When rhombohedral KNbO3 (at 2 GPa) is calculated with GW (G0W0 from PBE), the theoretical electronic band gap is 3.27 eV.
We ran PBE0 on Al2O3 in P-3m1, trigonal and found that its theoretical electronic band gap is 7.19 eV. When Al2O3 (phase not stated) is measured, the band gap is 9.0 eV (bulk).
We ran PET-MAD-S 1.6 (machine-learned potential) on NbW4 in C2/m (remark: without LO-TO splitting) and found that its maximum zone-center phonon frequency (no LO-TO splitting) is 210 cm⁻¹.
When ScIn2YN4 in P3m1, trigonal is calculated with PBE, the enthalpy of formation is -0.76 eV atom⁻¹.
We ran MACE-MPA-0 (machine-learned potential) on Sr4Te3Se in Pm-3m, cubic and found that its lowest zone-center optical phonon frequency (negative if imaginary) is 55.68 cm⁻¹.
When LuVHg in Fmm2, orthorhombic is calculated with HSE06, the largest local magnetic moment (spin contribution) is 2.958 Bohr magnetons.
When GaBAsSb in Pmm2, orthorhombic is calculated with PET-OMat-S (machine-learned potential), the GH is 39.27 GPa and the E_Hill is 99.85 GPa.
We ran PBE+D3(BJ) on NbMoN2Cl2 in P-6m2 and found that its volume per atom is 14.6 A^3/atom.
When Mg4CdZnAs4 in Pm is calculated with MACE-MPA-0 (machine-learned potential), the bulk modulus B0 is 45 GPa.
When HBr in I4mm is calculated with LDA (remark: doubtful: it includes the strain energy of another functional's geometry), the structural energy difference relative to the Cmc21 form is 71.95 meV per atom.
We ran PBE+U on Ca2Mg2MnO5 in R-3m and found that its volume per atom is 11.7 A^3/atom.
When Al4NP2As in Amm2, orthorhombic (at 8 GPa) is calculated with PBEsol, the cell parameter a is 3.570 angstrom, the b-axis lattice constant is 7.325 angstrom, the c is 10.23 angstrom, the ρ is 3.214 g cm⁻³ and the mean nearest-neighbor separation is 2.108 angstrom.
We ran PBE+D3(BJ) on Ti2S3Se in P3m1, trigonal and found that its enthalpy of formation is -1.35 eV atom⁻¹.
When hexagonal perovskite CsMgCl3 (ε_[0001] = -0.75%, uniaxial) is calculated with PBE, the lowest zone-center optical phonon frequency (negative if imaginary) is 32.32 cm⁻¹, the orientationally averaged electronic relative permittivity εr,∞ is 2.632, the static refractive index n(0) averaged over directions is 1.622 and the extraordinary minus ordinary refractive index is 0.017.
We ran MACE-MPA-0 (machine-learned potential) on HgIn2As2Br2 in C2, monoclinic (remark: doubtful: it relaxed to a cell whose proportions differ from the given one's by over 8%; without LO-TO splitting) and found that its maximum zone-center phonon frequency (no LO-TO splitting) is 227 cm⁻¹.
When Sn3PtSe8 in C2/m, monoclinic is calculated with rev-vdW-DF2, the volume per atom is 25.0 A^3/atom.
We ran r²SCAN on Pt3PdGe2Si2 in Pm, monoclinic and found that its cell parameter a is 5.674 angstrom, its b-axis lattice constant is 3.628 angstrom, its c is 6.111 angstrom, its ρ is 11.79 g cm⁻³, its mean nearest-neighbor separation is 2.446 angstrom and its β (conventional cell) is 90.09 deg.
We ran vdW-DF2 on CaLa2S4 in I-42d (+2% biaxial strain in the (001) plane) and found that its theoretical minimum vertical band gap is 2.295 eV. Experiment gives unstrained CaLa2S4 (Th3P4 type, I-43d) a band gap of 2.7 eV (powder).
We ran mBJ on Al8Te2Se3S3 in Cm and found that its conduction-band effective mass is 0.55 m₀.
We ran r²SCAN on GeCuPF in P4/mmm, tetragonal and found that its bulk modulus B0 is 89 GPa.
We ran revPBE on GaAl2As3 in P3m1 and found that its theoretical electronic band gap is 1.18 eV.
We ran PBEsol on Mg2Dy in P63/mmc, hexagonal and found that its ρ is 4.615 g cm⁻³, its mean nearest-neighbor separation is 3.222 angstrom, its cell parameter a is 3.262 angstrom, its c is 16.49 angstrom and its average Dy-site bond length (12 nearest neighbors) is 3.329 angstrom.
When Na2CoGeO4 in Pmn21, orthorhombic is calculated with PBE+U, the net magnetic moment μ is 0.38 Bohr magnetons per atom.
We ran PBE on Mg2Hg2SeTe3 in Cm and found that its ρ is 5.607 g cm⁻³, its mean nearest-neighbor separation is 2.756 angstrom, its cell parameter a is 16.86 angstrom, its b-axis lattice constant is 4.576 angstrom, its c is 7.932 angstrom and its β (conventional cell) is 118.1 deg.
When Sn2ZnSe3 in P-3m1, trigonal is calculated with PET-OMAD-S (machine-learned potential), the GH is 20.70 GPa, the E_Hill is 55.45 GPa, the elastic tensor component C11 is 74.42 GPa, the elastic tensor component C12 is 43.47 GPa, the elastic tensor component C13 is 47.30 GPa and the elastic tensor component C33 is 99.33 GPa.
When NbVC in P3m1, trigonal is calculated with PET-OMat-S (machine-learned potential), the lowest zone-center optical phonon frequency (negative if imaginary) is 183.9 cm⁻¹.
We ran PBE+D3(BJ) on W2Mo2SSe7 in Pm, monoclinic and found that its volume per atom is 19.5 A^3/atom.
We ran PBE on LuNbO4 in P-4m2, tetragonal and found that its ρ is 8.127 g cm⁻³, its mean nearest-neighbor separation is 2.068 angstrom, its cell parameter a is 3.563 angstrom, its c is 5.342 angstrom and its average Lu-site bond length (4 nearest neighbors) is 2.129 angstrom.
When PbSe in Cmcm, orthorhombic (ε_[100] = -1.2%, uniaxial) is calculated with GFN1-xTB (tight binding) (remark: doubtful: it relaxed to a cell whose proportions differ from the given one's by over 8%), the lowest zone-center optical phonon frequency (negative if imaginary) is 20.98 cm⁻¹.
We ran WC on c-Si and found that its GH is 59.51 GPa, its E_Hill is 146.3 GPa, its elastic tensor component C11 is 150.5 GPa, its elastic tensor component C12 is 60.12 GPa and its elastic tensor component C44 is 71.57 GPa. In experiments on it, the shear modulus is 64 GPa (300 K), the Young's modulus is 170 GPa, the C11 is 165 GPa (293 K), the C12 is 64 GPa (cubic, single crystal, 298 K, adiabatic) and the C44 is 79.6 GPa (cubic, single crystal, 298 K).
When KN3 in P4/mmm, tetragonal is calculated with PBEsol, the theoretical minimum vertical band gap is 3.544 eV.
We ran PBE on a nanosheet of In3GaSe4 and found that its theoretical minimum vertical band gap is 1.517 eV.